formula; system; functional; remark; a_iso(²⁷Al) [MHz]; axial part b of the aluminum-27 hyperfine interaction (A∥ = A_iso + 2b) [MHz]
corundum (Al2O3); V_O–N_O complex, charge 0, spin 1/2, about C1 symmetry, nucleus: Al with 5 O at 1.87 to 2.04 Å and 1 N at 1.88 Å, 5.76 Å from the atom with the most spin; HSE06 hybrid DFT; the isotropic part lacks core polarization; 26.4; 1.61